Calculated properties

When Bi2Se2IBr (Pm) is calculated with MACE-MPA-0+D3(BJ) (machine-learned potential), the formation enthalpy is -0.69 eV per atom.
We ran HSE06 on Tl4SbPBi2 (#82) (in the In4SbPBi2 lattice) and found that its calculated bandgap energy is 0.00 eV.
We ran rVV10 on SnZrHfSe6 (#149) and found that its formation enthalpy is -0.91 eV per atom.
We ran MACE-MPA-0 (machine-learned potential) on Si7C (#38) (sheared by +2.25% between the [100] and [001] axes) and found that its frequency of the lowest Γ-point optical mode (negative values denote imaginary frequencies) is 104.0 1/cm.